{"compound": "rhombohedral Sn2PbSrO6", "space_group": "R3", "system": "[0001] axis strained uniaxially by -0.8%", "method": "r2SCAN", "avg. transverse strain ε_T [%]": 0.178}
{"compound": "tetragonal Al2PBi", "space_group": "I-42d", "system": "[001] axis strained uniaxially by -3%", "method": "r2SCAN", "avg. transverse strain ε_T [%]": 1.043}